r²SCAN predicts that CaZr4N5 in I4/m has a volume of 12.3 Å³/atom. r2SCAN+rVV10 gives the (001) surface of BiTiNbO6 in P1 (remark: a learned potential puts a cut that couldn't be used 0.21 J/m² lower) a semilocal electron affinity of 3.43 eV and a semilocal ionisation energy of 6.27 eV. r²SCAN predicts that MoRh2 in Cmcm, no. 63 has a net moment of 0.00 μB/atom. r²SCAN gives interstitial S in Mo3C2 in R-3c a binding energy of one added S atom of -2.06 eV, a volume that one added S atom takes up of 11.1 Å³ and a change of the cell's net moment with one S atom added of 0.00 μB. PBEsol gives CaNiIn2 in Cmcm, no. 63 a volume of 20.7 Å³/atom. HSE06 predicts that stannite Cu2ZnGeS4 in I-42m has a computed least direct gap of 1.63 eV. As measured, it has a band gap of 2.25 eV (stannite, 300 K, direct). r²SCAN gives LiPd2Cu5 in Pbam, no. 55 a computed band gap of 0.00 eV. r²SCAN predicts that LiLaTl in P-62m has an energy of formation of -0.41 eV/atom. r²SCAN gives a neutral N vacancy in CaHf3N4 in Pm-3m, no. 221 a change of the net moment by a vacancy of 0.00 μB. r²SCAN predicts that ThMg4Al2 in P42/mnm, no. 136 has a bulk modulus of 58 GPa. r²SCAN gives MgZr3Zn4 in I4/mmm, no. 139 a volume of 17.9 Å³/atom. r2SCANh gives Y8Ni3SnF32 in C2/m, no. 12 a band gap by r2SCANh of 3.81 eV.